Simulation summary

tetragonal AlBaInPo4 (#93)
functional: WC
remark: doubtful: it includes the strain energy of another functional's geometry
energy relative to the I222 ordering: 2.020 meV atom⁻¹